DFT results

At the ωB97M-V//ωB97X-D3(BJ) level, the gas-phase reaction HfCpCl3 + Si(OCH3)(OSiH3)3 → Hf(OSi(OSiH3)3)CpCl2 + CH3Cl (second reactant: a molecular model of a methoxy group; surface modeled: silica) (remark: not checked against measurements) shows an enthalpy of activation at 298 K (singlet pathway, from separated reactants) of 171.4 kJ mol⁻¹.
According to CCSD(T)//PBE0-D3(BJ), the gas-phase reaction Sc(iPr)3 → ScH(iPr)2 + propene (remark: not checked against measurements; the saddle lies below the separated products) has a ΔH^‡(298 K), single step of 68.1 kJ mol⁻¹.